First-principles data

At the r2SCAN level, rhombohedral Li4Cd5As5 (No. 160) shows a root-mean-square Fermi velocity of 4.13 10⁵ m/s and a ratio of the middle to the lowest plasma frequency of 1.2.
At the r2SCAN level, Ti3Fe4Zn (Im-3m) shows a root-mean-square Fermi velocity of 4.14 10⁵ m/s and an excess of the majority spin's squared plasma frequency over the minority's of 13.3 eV².